First-principles data

r2SCAN meta-GGA gives a Zn atom (bonded to 4 O; 3.82 Å from the defect) at interstitial H (charge -1; as H on metal; nearest metals Ga at 1.6 Å, Zn at 1.9 Å, Zn at 3.1 Å, In at 3.2 Å and In at 3.3 Å) in amorphous In-Ga-Zn oxide (In:Ga:Zn = 2:1:3) (remark: not checked against measurements; a learned potential made the glass; usually not the lowest form at this charge; includes a lasting rearrangement of the glass; without the cell's charged background, about 0.2 eV higher per unit of positive charge; with the core hole its sign may differ) an initial-state Zn 1s binding energy relative to the average for zinc in the defect-free film of 0.15 eV and an initial-state Zn 1s core-level binding energy shift relative to the same atom in the defect-free structure of -0.06 eV. r2SCAN meta-GGA predicts that an O atom (bonded to 4 In; 3.27 Å from the defect) at interstitial H (charge -1; as H on metal; nearest metals In at 1.8 Å, In at 2.2 Å, In at 2.8 Å, Ga at 3.6 Å and In at 3.6 Å) in In-Ga-Zn oxide (amorphous, 3:1:1 metal atomic ratio) (remark: such values missed their lab check; a learned potential made the glass; the structure isn't a minimum in HSE06; usually not the lowest form at this charge; includes a lasting rearrangement of the glass) has a C_Q (e²qQ/h) of ¹⁷O of -2.09 MHz and an asymmetry ηQ of the quadrupole coupling tensor of 0.70. HSE06 hybrid DFT predicts that P_C–Sc_Si in 4H-SiC [P6_3mc, hexagonal] (4H polytype, charge +1, spin 1/2, on the quasi-cubic site of C and the quasi-cubic site of Si, about Cs symmetry, nucleus: C with 3 Si at 1.83 to 1.85 Å and 1 Sc at 2.07 Å, 3.68 Å from the atom with the most spin, mean of 2 alike) (remark: rough, as it's sensitive to the k-mesh) has a ¹³C Fermi contact term a of 1.80 MHz and a b(¹³C) (where A∥ = a + 2b) of 2.12 MHz. r2SCAN+rVV10 on rescaled r2SCAN geometries gives oxygen trapped by the niobium vacancy in NbC [Fm-3m, cubic] (5 Nb neighboring O, with off-lattice displacement of host C) (remark: not checked against measurements) a binding energy Eb between the vacancy and the O interstitial (zero-point vibrations omitted, positive if binding is favourable) of 3.81 eV and an O–vacancy binding energy (relative to interstitial O, positive for attraction, with r2SCAN ZPE correction) of 3.81 eV. scalar-relativistic ωB97M-V gives a two-atom system of uncharged Hf and Tl in free space (lowest-energy state found, zero impact parameter, as a function of c.m. collision energy) (remark: not checked against measurements) a classical turning point at 300 eV of 1.018 Å, a classical turning point at 1000 eV of 0.776 Å and a classical turning point at 3000 eV of 0.587 Å. PBE0-D3(BJ)/SMD//B3LYP-D4 predicts that the GeF3-NH2 + HF reaction in water (Ge–N cleavage, cluster model of an oxidized Ge nitride surface) (3 additional explicit water molecules, 1 M etchant, associative pathway, not the lowest path found) (remark: this method missed its lab check) has an effective activation Gibbs energy at 25 °C (maximum rise above the lowest preceding minimum, reactants included) of 90.4 kJ mol⁻¹. r2SCAN meta-GGA gives an O atom (bonded to 4 In at 2.19 to 2.30 Å) in In-Ga-O in the amorphous phase (In:Ga at. ratio 2:1) (defect-free quenched configuration #3) (remark: such values missed their lab check; a learned potential made the glass) a C_Q (e²qQ/h) of ¹⁷O of 1.67 MHz and an asymmetry ηQ of the quadrupole coupling tensor of 0.37. r2SCAN+rVV10 gives the reaction Ni(CO)4 → Ni(CO)3* + CO* (dissociative adsorption) on clean W(110) (periodic surface cell, 1.13 nm²) (remark: not checked against measurements) an adsorption energy before reaction (negative if bound) of -5.21 eV, a reaction energy relative to the separated reactants of -5.16 eV and an E(product, best site found) − E(separated reactants) of -5.39 eV. r2SCAN molecular dynamics gives one impact of a neutral 25 eV F atom on freestanding graphene (incident along the normal, aimed at a point 0.1 Å from the highest C atom, on a line that passes 0.10 Å from C at the top and 1.36 Å from C at the top, slab at 0 K, depths below the host's highest atom, negative above it) (remark: one trajectory, not a mean) a projectile depth d(t = 0.6 fs) of -2.96 Å, a projectile depth d(t = 4.4 fs) of -2.33 Å, a projectile depth d(t = 8.2 fs) of -1.70 Å, a projectile depth d(t = 12.7 fs) of -1.02 Å, a projectile depth d(t = 13.9 fs) of -0.90 Å and a projectile depth d(t = 34.8 fs) of -1.20 Å. rev-vdW-DF2 predicts that the reaction MoI4* → MoI3* + I* on Si-terminated Mo3Si(110) precovered with 14.8 H per nm² (1.35 nm² cell) (remark: this method missed its lab check on clean surfaces' barriers; the layer rearranges into a higher form than its reference, and a lower one may exist) has an ETS − E(gas-phase reactant) of -2.69 eV and a difference in gas-referenced transition-state energy between the covered and clean surfaces (covered − clean) of 1.09 eV. B3LYP-D4/C-PCM gives the cleavage of the Si–Si bond in the Si cluster model SiH2(SiH3)-SiH3 by HF in water (1 extra explicit H2O, 1 M etchant, associative mechanism) (remark: this method missed its lab check) a ΔG at 25 °C from the lower to the upper of the two points defining the ωB97M-V barrier of 169.9 kJ mol⁻¹. RPBE on r2SCAN geometries gives the Re_Al defect in Al3Sc [Pm-3m, cubic] (remark: not checked against measurements) a heat of solution of rhenium (references: bulk Re and bulk Al) of 0.51 eV.